Crystal & Symmetry & Method & Result \\
\hline
Na5MnO4 & Pmn21 & DFT (r2SCAN) & highest magnetic moment on any atom 3.05 μB; magnetic polarization J 0.00 T; E(lowest non-FM order) − E(FM) -2 meV per magnetic atom \\
AgCs$_2$O$_7$V$_2$ & Imm2 & DFT (r2SCAN) & highest magnetic moment on any atom 0.41 μB; magnetic polarization J 0.00 T \\
MnO$_6$Sr$_2$Ta & I4/m & DFT (r2SCAN) & highest magnetic moment on any atom 3.22 μB; magnetic polarization J 0.00 T; E(lowest non-FM order) − E(FM) -9 meV per magnetic atom \\
CrTiP2N6 & C2/c & DFT (r2SCAN) & highest magnetic moment on any atom 1.71 μB; magnetic polarization J 0.00 T; E(lowest non-FM order) − E(FM) -17 meV per magnetic atom \\
NiTa$_2$W$_2$ & I4/mmm & DFT (PBE) & highest magnetic moment on any atom 0.12 μB; magnetic polarization J 0.04 T; absolute DOS spin polarization at E$_F$ 8 %; E(lowest non-FM order) − E(FM) 1 meV per magnetic atom \\
La2ZnNiO5 & Ima2 & r2SCAN+U & highest magnetic moment on any atom 1.62 μB; magnetic polarization J 0.00 T; E(lowest non-FM order) − E(FM) -7 meV per magnetic atom \\
Fe$_{17}$Ir$_6$Zr$_6$ & Fm-3m & DFT (r2SCAN) & highest magnetic moment on any atom 3.01 μB; magnetic polarization J 1.23 T; absolute DOS spin polarization at E$_F$ 42 %; E(lowest non-FM order) − E(FM) 85 meV per magnetic atom \\
Cl$_5$CrOTa & P1 & r2SCAN+U & highest magnetic moment on any atom 3.06 μB; magnetic polarization J 0.00 T; E(lowest non-FM order) − E(FM) -2 meV per magnetic atom \\